Simulation summary

## hydroxylated MgO(111) surface with 13.1 bridging OH groups per nm², C atom (in CH3O3S; bonded to 3 H and S) of the adsorbed product of the step OH* + MeSO3H → O3SMe* + H2O, areal coverage of 1.09 per square nanometer
r²SCAN on r²SCAN+rVV10 geometries results
remark: the product may have lower forms
Bader charge on C in the ground state: -0.16 e
Bader charge on core-ionised C, counting the hole's positive charge: -1.20 e
Bader electrons gained by the adsorbate upon core-hole creation (overestimates the charge transfer): 0.11

## bare (0001)-oriented cobalt surface, C atom (in C2H5; bonded to 2 H and C, and to 3 Co of the surface) of reacted EtI (split into C2H5 (on Co) and I (on Co)), areal coverage of 1.19 per square nanometer
r²SCAN on r²SCAN+rVV10 geometries results
remark: other products may be lower
Bader charge on C in the ground state: -0.40 e
Bader charge on core-ionised C, counting the hole's positive charge: -1.18 e
Bader electrons gained by the adsorbate upon core-hole creation (overestimates the charge transfer): 0.69

## bare (111)-oriented iridium surface, C atom (in C14H17Ru; bonded to 3 C, and to Ir of the surface) of reacted Ru(EtCp)2 (split into C14H17Ru (on Ir) and H (on Ir)), areal coverage of 0.98 per square nanometer
r²SCAN on r²SCAN+rVV10 geometries results
remark: other products may be lower
Bader charge on C in the ground state: -0.04 e
Bader charge on core-ionised C, counting the hole's positive charge: -1.12 e
Bader electrons gained by the adsorbate upon core-hole creation (overestimates the charge transfer): 0.97

## bare (110)-oriented molybdenum surface, C atom (in C3H9Si; bonded to 3 H and Si, and to Mo of the surface; one of 2 alike) of reacted SiMe3Cl (split into C3H9Si (on Mo) and Cl (on Mo)), areal coverage of 0.89 per square nanometer
r²SCAN on r²SCAN+rVV10 geometries results
remark: other products may be lower
Bader charge on C in the ground state: -0.76 e
Bader charge on core-ionised C, counting the hole's positive charge: -1.40 e
Bader electrons gained by the adsorbate upon core-hole creation (overestimates the charge transfer): 0.59

## hydroxylated α-cristobalite SiO2(101) (single silanols, 4.9 OH/nm²), C atom (in C9H24HfN3; bonded to 3 H and C; one of 3 alike) of the adsorbed product of the step O-H* + Hf(NEtMe)4 → O-Hf(NEtMe)3* + HNEtMe, areal coverage of 0.61 per square nanometer
r²SCAN on r²SCAN+rVV10 geometries results
remark: the product may have lower forms
Bader charge on C in the ground state: 0.00 e
Bader charge on core-ionised C, counting the hole's positive charge: -1.14 e
Bader electrons gained by the adsorbate upon core-hole creation (overestimates the charge transfer): 0.06
CLS_max − CLS_min for C 1s over like atoms (initial state): 0.23 eV

## clean TiN(100), C atom (bonded to O and Ru; one of 2 alike) of intact adsorbed tricarbonyl(1,3-cyclohexadiene)ruthenium, areal coverage of 0.86 per square nanometer
r²SCAN on r²SCAN+rVV10 geometries results
Bader charge on C in the ground state: 0.78 e
Bader charge on core-ionised C, counting the hole's positive charge: 0.07 e
Bader electrons gained by the adsorbate upon core-hole creation (overestimates the charge transfer): 0.98
CLS_max − CLS_min for C 1s over like atoms (initial state): 0.13 eV

## sapphire (Al2O3), defect pair of a carbon-on-oxygen substitution and a carbon-on-oxygen substitution, charge -2, atom: C with 4 Al at 1.86 to 2.20 Å and 1 C at 1.90 Å, part of the defect
r2SCAN results
ground-state Bader charge of C: -2.25 e

## 4H-SiC, defect pair of a carbon-on-silicon antisite and the hydrogen interstitial, 4H structure, charge state +1, at the silicon site coordinated by 4 carbon atoms at 1.88 to 1.89 Å
r2SCAN results
q_Bader(C) for one atom 0.8 Å from the defect center: -0.03 e
average Bader charge of 3 C atoms 1.8 Å from the defect center: -1.81 e
q_Bader(C) for one atom 1.9 Å from the defect center: -2.08 e
average Bader charge of 3 Si atoms 2.9 Å from the defect center: 2.76 e
average Bader charge of 5 Si atoms 3.0 Å from the defect center: 2.69 e
q_Bader(C) for one atom 3.1 Å from the defect center: -2.73 e

## hydroxylated monoclinic HfO2(-111) surface (2.3 terminal OH/nm², 2.3 bridging OH/nm²), C atom (in C7H9Ru; bonded to 2 H and 2 C) of the adsorbed product of the step O-H* + Ru(EtCp)(dmpd) → O-Ru(EtCp)* + Hdmpd (dmpd = 2,4-dimethylpentadienyl), areal coverage of 0.76 per square nanometer
r²SCAN on r²SCAN+rVV10 geometries results
remark: the product may have lower forms
Bader charge on C in the ground state: 0.06 e
Bader charge on core-ionised C, counting the hole's positive charge: -1.07 e
Bader electrons gained by the adsorbate upon core-hole creation (overestimates the charge transfer): 0.17

## clean RuAl(110), C atom (in C5MoO5; bonded to O and Mo, and to 2 Ru of the surface; one of 2 alike) of reacted Mo(CO)6 (split into C5MoO5 (on Al and Ru) and CO (on Al and Ru)), areal coverage of 1.00 per square nanometer
r²SCAN on r²SCAN+rVV10 geometries results
remark: other products may be lower
Bader charge on C in the ground state: 0.31 e
Bader charge on core-ionised C, counting the hole's positive charge: -0.33 e
Bader electrons gained by the adsorbate upon core-hole creation (overestimates the charge transfer): 1.00
CLS_max − CLS_min for C 1s over like atoms (initial state): 0.18 eV

## gaseous acetonitrile (MeCN), C atom (bonded to 3 H and C), single molecule in vacuum
r²SCAN on r²SCAN+rVV10 geometries results
Bader charge on C in the ground state: 0.10 e
Bader charge on core-ionised C, counting the hole's positive charge: -1.09 e

## bare (0001)-oriented ruthenium surface, C atom (in C3H7Cl2Si; bonded to 2 H, C and Si) of reacted Si(nPr)Cl3 (split into C3H7Cl2Si (on Ru) and Cl (on Ru)), areal coverage of 0.99 per square nanometer
r²SCAN on r²SCAN+rVV10 geometries results
remark: other products may be lower
Bader charge on C in the ground state: -0.67 e
Bader charge on core-ionised C, counting the hole's positive charge: -1.36 e
Bader electrons gained by the adsorbate upon core-hole creation (overestimates the charge transfer): 0.70

## bare NiSi (010) substrate (Pnma axes, b < a, c), C atom (in CO; bonded to O, and to Ni of the surface) of reacted Mo(CO)6 (split into C5MoO5 (on Ni and Si) and CO (on Ni)), areal coverage of 0.89 per square nanometer
r²SCAN on r²SCAN+rVV10 geometries results
remark: the thin slab distorts; the surface is metastable, as it has a lower form; other products may be lower
Bader charge on C in the ground state: 0.97 e
Bader charge on core-ionised C, counting the hole's positive charge: 0.34 e
Bader electrons gained by the adsorbate upon core-hole creation (overestimates the charge transfer): 1.08

## gaseous acetaldehyde (MeCHO), C atom (bonded to H, O and C), single molecule in vacuum
r²SCAN on r²SCAN+rVV10 geometries results
Bader charge on C in the ground state: 1.03 e
Bader charge on core-ionised C, counting the hole's positive charge: 0.03 e

## hydroxylated wurtzite ZnO(0001) surface with 5.6 OH per nm² in bridge sites, C atom (in C2H5Zn; bonded to 2 H, C and Zn) of the adsorbed product of the step O-H* + ZnEt2 → O-ZnEt* + C2H6, areal coverage of 0.92 per square nanometer
r²SCAN on r²SCAN+rVV10 geometries results
remark: the slab has an unscreened polarization field; the product may have lower forms
Bader charge on C in the ground state: -0.27 e
Bader charge on core-ionised C, counting the hole's positive charge: -1.13 e
Bader electrons gained by the adsorbate upon core-hole creation (overestimates the charge transfer): 0.21

## clean NiAl(110), C atom (in C4F4; bonded to F and C, and to Ni and Al of the surface) of reacted hexafluorobutadiene (split into 2 × F (on Al) and C4F4 (on Al and Ni)), areal coverage of 1.08 per square nanometer
r²SCAN on r²SCAN+rVV10 geometries results
remark: other products may be lower
Bader charge on C in the ground state: 0.24 e
Bader charge on core-ionised C, counting the hole's positive charge: -0.60 e
Bader electrons gained by the adsorbate upon core-hole creation (overestimates the charge transfer): 0.79

## gaseous tricarbonyl(1,3-cyclohexadiene)ruthenium (Ru(chd)(CO)3), C atom (bonded to H, 2 C and Ru; C-C 1.43 to 1.51 Å, C-Ru 2.22 Å; one of 2 alike), single molecule in vacuum
r²SCAN on r²SCAN+rVV10 geometries results
Bader charge on C in the ground state: -0.10 e
Bader charge on core-ionised C, counting the hole's positive charge: -1.14 e

## bare (100)-oriented silicon surface with asymmetric dimers in a primitive (2×2) pattern, C atom (bonded to 3 H and N; one of 3 alike) of intact adsorbed NMe3, areal coverage of 0.85 per square nanometer
r²SCAN on r²SCAN+rVV10 geometries results
Bader charge on C in the ground state: 0.21 e
Bader charge on core-ionised C, counting the hole's positive charge: -0.82 e
Bader electrons gained by the adsorbate upon core-hole creation (overestimates the charge transfer): 0.22
CLS_max − CLS_min for C 1s over like atoms (initial state): 0.15 eV

## β-Si3N4(0001) (6.0 NH2/nm², 6.0 NH/nm²), C atom (in C7H13HfN2; bonded to 3 H and N; one of 2 alike) of the adsorbed product of the step N-Hf(C5H5)(NMe2)2* + NH3 → N-Hf(C5H5)(NH2)(NMe2)* + HNMe2 (earlier: HfCp(NMe2)3 binds at N-H and loses NMe2 as HNMe2), areal coverage of 0.67 per square nanometer
r²SCAN on r²SCAN+rVV10 geometries results
remark: the product may have lower forms
Bader charge on C in the ground state: 0.36 e
Bader charge on core-ionised C, counting the hole's positive charge: -0.76 e
Bader electrons gained by the adsorbate upon core-hole creation (overestimates the charge transfer): 0.11
CLS_max − CLS_min for C 1s over like atoms (initial state): 0.11 eV

## gaseous dicarbonyl(cyclopentadienyl)cobalt (CoCp(CO)2), C atom (bonded to H, 2 C and Co; one of 5 alike), single molecule in vacuum
r²SCAN on r²SCAN+rVV10 geometries results
Bader charge on C in the ground state: -0.14 e
Bader charge on core-ionised C, counting the hole's positive charge: -1.24 e
CLS_max − CLS_min for C 1s over like atoms (initial state): 0.25 eV

## Ni2Si [Pnma], C trapped at a vacancy of Si, C next to 6 Ni
r2SCAN results
partial charge on carbon from Bader analysis: -0.77 e
QTAIM atomic basin volume of C: 8.4 Å³

## bare (111)-oriented copper surface, C atom (bonded to 3 H and C; one of 2 alike) of intact adsorbed acetone, areal coverage of 1.14 per square nanometer
r²SCAN on r²SCAN+rVV10 geometries results
Bader charge on C in the ground state: -0.08 e
Bader charge on core-ionised C, counting the hole's positive charge: -1.14 e
Bader electrons gained by the adsorbate upon core-hole creation (overestimates the charge transfer): 0.55
CLS_max − CLS_min for C 1s over like atoms (initial state): 0.20 eV

## clean, distorted cubic TaN(100) surface, C atom (bonded to H, O and 2 C) of intact adsorbed iPrOH, areal coverage of 0.65 per square nanometer
r²SCAN on r²SCAN+rVV10 geometries results
remark: the thin slab distorts; the surface is metastable, as it has a lower form; the hole is probably overscreened in this small cell
Bader charge on core-ionised C, counting the hole's positive charge: -0.59 e
Bader electrons gained by the adsorbate upon core-hole creation (overestimates the charge transfer): 0.47

## bare Al(111), C atom (in C6H18HfN3; bonded to 3 H and N; one of 6 alike) of the adsorbed product of the step Hf(NMe2)4 → Hf(NMe2)3* + NMe2*, coverage 0.91 per nm²
r²SCAN on r²SCAN+rVV10 geometries results
remark: the product may have lower forms
Bader charge on C in the ground state: 0.37 e
CLS_max − CLS_min for C 1s over like atoms (initial state): 0.53 eV

## hydroxylated anatase TiO2(001), with 4.7 terminal OH per nm², C atom (bonded to 2 H, C and S) of intact adsorbed EtSH, coverage 0.78 per nm²
r²SCAN on r²SCAN+rVV10 geometries results
remark: the real surface's full reconstruction is left out
Bader charge on C in the ground state: -0.07 e
Bader charge on core-ionised C, counting the hole's positive charge: -1.07 e
Bader electrons gained by the adsorbate upon core-hole creation (overestimates the charge transfer): 0.15